(H3O)Cl in R3m, No. 160 / r2SCAN+rVV10 / formation energy per atom: -1.0 eV/atom
niobium dioxyfluoride in Amm2, No. 38 / r2SCAN+D4 / formation energy per atom: -3.0 eV/atom